crystal	space group	method	ΔHf [eV atom⁻¹]
Ba2HfOS3	I4/mmm	r²SCAN	-2.61